First-principles data

Task: estimate the r2SCAN meta-GGA result for interstitial B in Ru2Al3 [I4/mmm] (under 1 bar each of B2H6 and H2, if no compound forms) (remark: not checked against measurements; beyond the dilute limit, so only a formal value).
Answer: log₁₀ solubility of B (B/host atomic ratio) at 800 °C 0.3